formula & space group & system & theory & remark & result \\
\hline
Sr$_{5}$BaS$_{6}$ & C2/m & electrons & HSE06+SOC & - & thermopower at 600 K for a doping level of 1e+18 cm⁻³ -585 uV/K; thermopower at 600 K for a doping level of 1e+19 cm⁻³ -388 uV/K; thermopower at 600 K for a doping level of 1e+20 cm⁻³ -198 uV/K; thermopower at 600 K for a doping level of 1e+21 cm⁻³ -56 uV/K \\
CdGeN$_{2}$ (cadmium germanium nitride) & I-42d & - & DFT-r2SCAN & - & frequency of the most intense IR-active phonon 553 cm^-1; intensity of the strongest IR band 1627 km/mol; total IR intensity 3866 km/mol; highest polar longitudinal optical phonon frequency 809 cm^-1 \\
Mo$_{2}$VCrO$_{6}$ & R3 & - & r²SCAN+U & - & root-mean-square displacement of chromium along the c axis at 298 K 0.058 angstrom; rms thermal displacement of Cr atoms normal to the c axis at 298 K 0.057 angstrom; root-mean-square displacement of vanadium along the c axis at 298 K 0.060 angstrom; rms thermal displacement of V atoms normal to the c axis at 298 K 0.060 angstrom; root-mean-square displacement of molybdenum along the c axis at 298 K 0.056 angstrom; rms thermal displacement of Mo atoms normal to the c axis at 298 K 0.056 angstrom \\
Sc$_{2}$Ba$_{3}$TeO$_{9}$ & P6$_{3}$mc & at 300 K & DFT-r2SCAN & - & 3rd-order/2nd-order force ratio in percent for thermal displacements with classical statistics 15; percentage share of four-phonon interactions in the scattering of heat-conducting phonons 18; percentage contribution of tunneling to thermal conductivity 24 \\
ordered Ba$_{3}$BiSb$_{0.5}$P$_{0.5}$ & P2$_{1}$/c & - & r²SCAN+rVV10 & has imaginary modes; without LO-TO splitting & highest Γ-point phonon frequency 219 cm^-1 \\
AgSc(SeO4)2 & C2/m & - & DFT-r2SCAN & - & static dielectric constant ε$_{0}$ 9.6 \\
CsBe$_{2}$(BO$_{3}$)F$_{2}$ (CBBF) & R32 & - & DFT-r2SCAN & signs depend on the cell's orientation & piezoelectric tensor component e$_{11}$ 0.01 C/m²; piezoelectric tensor component e$_{14}$ -0.02 C/m² \\
Ba4Nd2Cu2O9 & P-4n2 & - & r²SCAN and PBEsol+U & - & frequency of the most intense IR-active phonon 325 cm^-1; intensity of the strongest IR band 3586 km/mol; total IR intensity 11457 km/mol; highest polar longitudinal optical phonon frequency 599 cm^-1 \\